amorphous In-Ga-Zn-O (In:Ga:Zn = 2:1:1), O atom (bonded to 1 In and 2 Ga; 3.49 Å from the defect) at an O vacancy (charge +2; the missing O was bonded to 1 In and 2 Ga; nearest metals In at 2.1 Å, Ga at 2.6 Å, Ga at 2.7 Å, Zn at 3.2 Å and In at 3.3 Å) by LAK on r²SCAN geometries (remark: such values missed their lab check; a learned potential made the glass) -> ¹⁷O NMR quadrupolar coupling parameter C_Q 4.10 MHz
amorphous ternary oxide containing indium and gallium in a mole ratio of 1 to 5, O atom (bonded to 3 Ga; 2.54 Å from the defect) at an O vacancy holding one H (charge +1; as H on metal; the missing O was bonded to 3 Ga; nearest metals Ga at 1.8 Å, Ga at 1.8 Å, Ga at 2.2 Å, Ga at 3.5 Å and Ga at 3.9 Å) by LAK on r²SCAN geometries (remark: such values missed their lab check; a learned potential made the glass) -> ¹⁷O NMR quadrupolar coupling parameter C_Q 5.63 MHz